Simulation summary

Formula  Symmetry  System  Theory  Result  experimental value
CdO  Pm3̄n  -  r²SCAN  lattice constant a 6.216 Å; density 5.327 g/cm³; mean distance to the nearest neighbour 2.198 Å  CdO (rock-salt, Fm-3m): density 8.15 g/cm³
Zn2AgB  R3m  -  PBEsol  bulk modulus 116 GPa  -
MnAl₅  P6̄2m  biaxial ε_∥ = +1.5%, (0001) plane  MN12-SX  calculated band gap 0.00 eV  -
ordered GaP₀.₈Sb₀.₂  R3m  at p = 4.5 GPa  r²SCAN  lowest optical phonon at the zone centre (negative if imaginary) 41.01 cm⁻¹  -